| Compound | Symmetry | Case | Functional | Remark | Result |
|---|---|---|---|---|---|
| ZnSe (F-43m) with Br on 1.56% of the Se sites (3.4×10²⁰ cm⁻³) | - | periodic array of neutral dopants, at the undoped r2SCAN lattice, no spin-orbit coupling | TASK on r²SCAN geometries | not checked against measurements | valence-band shift ΔEv relative to the undoped crystal, aligned at the host cores -0.028 eV; VBM spectral weight 97 %; Br-projected weight of the valence-band edge 0.2 %; energy shift of the bottom of the conduction band on doping, with the cores of the host atoms lined up -0.056 eV; unfolded spectral weight of the conduction band minimum 99 %; fraction of the conduction band edge state on bromine 0.6 % |
| Ag interstitial in a-LaAlO₃ | - | cell average, taking the minimum-energy configuration from each cell | DD-PBE0 on r²SCAN geometries | not checked against measurements; a learned potential made the glass | transition level ε(+1/-1) measured from the VBM 4.46 eV |
| amorphous HfO2 with 6.7 F per nm² | - | F atom (bonded to W; one of 3 alike) of intact adsorbed WF6, coverage 0.84 per nm² | HSE06 ΔSCF on r²SCAN+rVV10 geometries | its lab check passed, but had no case like this; one small patch, and a learned potential made the glass; the surface is metastable, as it has a lower form; a bond of the surface opens | F 1s core ionization energy (relative to the vacuum level of the surface with no adsorbate, calibrated using one experimental peak) 690.83 eV |
| cation-codoped polar orthorhombic HfO₂ containing Ba (3.12% of cation sites) and Nb (6.25% of cation sites) | - | 0 GPa, one Hf₂₉Nb₂BaO₆₄ quasirandom supercell, spatially uniform +P to −P switching, tetragonal pathway | DFT-PBEsol | the same calculation in r2SCAN+rVV10 missed its lab check; real films switch at far lower fields | intrinsic coercive field from max. dE/dP along the path, forward switching 13.9 MV/cm; intrinsic coercive field for backward switching, from the steepest slope of the energy path 13.5 MV/cm |
| C2H6 adsorbed on bare β-Si3N4(0001) | - | coverage 0.67 per nm², intact | r²SCAN+rVV10 | the surface is metastable, as it has a lower form; at best metastable, as a reacted form is lower in r2SCAN+rVV10 | Q_Bader(adsorbate), net 0.03 e; adsorption-induced change in vacuum level, ΔE_vac -0.51 eV |
| CHCHC(ads) → CHCC(ads) + H(ads) on clean Si-terminated ZrSi₂(021), axes c < a < b | - | - | r²SCAN+rVV10//rev-vdW-DF2 | the same calculation in rev-vdW-DF2 missed its lab check; a much lower path may exist | energy barrier for the surface reaction from the adsorbed initial state 1.52 eV |
| amorphous 3:1:2 indium-gallium-zinc oxide | - | Zn atom (bonded to 4 O; 2.50 Å from the defect) at an O vacancy holding two H (charge +2; as one H on metal and a hydroxyl; the missing O was bonded to 1 In and 2 Zn; nearest metals Zn at 1.9 Å, Zn at 2.0 Å, In at 2.1 Å, In at 3.3 Å and Ga at 3.4 Å) | HSE06 on r²SCAN geometries | such values missed their lab check; a learned potential made the glass | ⁶⁷Zn NMR quadrupolar coupling parameter C_Q 19.1 MHz |
| reaction Rh(EtCp)(chd)(g) + 13/2 O3(g) → Rh(s) + C6H6(g) + 7 CO2(g) + 11/2 H2O(g) | - | chd: 1,3-cyclohexadiene | CCSD(T) with measured sublimation enthalpies | - | ΔHr at 298 K -53.25 eV |
| monoclinic ZrO2 | P21/c | Ni on Zr's site, net spin 2 μB at charge -2 and 1 μB at charge -3 | HISS | such values missed their lab check | vertical optical ionization energy, electron to the conduction band, initial charge state -3 1.85 eV |
| Zn_Hf point defect close to the interface of amorphous HfO₂ on amorphous In₃GaZn₂O₈ | - | d = 1.7 Å from interface 2 into a-HfO₂, local coordination 6 × O | DFT-r2SCAN | one site in one model; a metastable level in HSE06; not converged with the cell's size; the same calculation in HSE06 missed its lab check | Et − Ev (-1/-2), a-In₃GaZn₂O₈ 0.55 eV |
| Ni(CH₂CHCH)* ⟶ Ni* + CH₂CHCH* dissociation on the Al-terminated (101̄1) facet of Ni₂Al₃ | - | - | rev-vdW-DF2 | this method puts whole depositions too far uphill | ΔE of reaction with adsorbates at infinite separation 0.16 eV |
| Ir growth on Ir(111) by thermal ALD, half-cycle A: Ir(CH₂CHCH₂)₃, half-cycle B: (CH₃)₃CNH₂ | - | doses: 10 Pa for 2 s then 100 Pa for 10 s, with 5 s purges | a mean-field microkinetic model on optB88-vdW//rev-vdW-DF2 (worse than guessing on published processes) | this model missed its lab check; the precursor already loosens a ligand as it lands; the model has no sink for the precursor's carbon, so any that stays limits growth; no growth of Ir, with solid C favoured; that may be false, as this functional puts deposition too far uphill | net Ir GPC at 300 °C 0.020 atoms/nm² |
| α-cristobalite SiO₂(101) with a single-silanol density of 4.9 nm⁻² | - | band of the bend of OH bonded to Si (the lower in wavenumber of 2 such; 2 modes per cell) at the reacting site before the step Al-O-H* + HfCl4 → Al-O-HfCl3* + HCl (earlier: AlMe3 monomer binds at O-H and loses Me as CH4, then H2O replaces the grafted group's Me with OH, releasing CH4 (twice)), computational cell 1.6 nm² in area | DFT-PBEsol | such values missed their lab check in r2SCAN+rVV10; less sure, as it couples to atoms that were held | ω_harm (intensity-weighted mean) 836 cm^-1 |
| vanadium(III) nitride (VN) | No. 187 | nickel diffusion by exchange with a vacancy, substitutional on the N site, paired with V_N | PBEsol on r²SCAN geometries | not checked against measurements | solute–vacancy binding energy (positive = attractive) 0.75 eV |
| amorphous In-Ga-Zn oxide (In:Ga:Zn = 3:1:1) | - | O atom (bonded to 2 In and 1 Ga at 1.83 to 2.09 Å), defect-free, quenched sample 7 | r²SCAN with semicore states | such values missed their lab check; a learned potential made the glass | ¹⁷O quadrupolar coupling constant C_Q 5.47 MHz |
| Ti-terminated C49 TiSi2(010) / 8 Cl atoms per nm² / Si2-terminated C49 TiSi2(010) junction | - | written bottom/top, parallel close-packed rows | DFT-PBEsol | the same calculation in r2SCAN missed its lab check; an idealized interface | W_sep,min 0.23 J m-2 |